Simulation summary

At the r2SCAN+D4 level, P4N2H4S4 [P1] shows a computed minimum direct band gap of 2.95 eV.